Calculated properties

Calculations on a neutral Zr-on-Pd antisite (Zr_Pd) (site 5 of 5) in AuPd14Zr (P4/mmm) (32-atom cell, μ_i = μ_i(pure element)) with TM (remark: doubtful: it includes the strain energy of another functional's geometry) yield a formation energy E_f of -2.79 eV.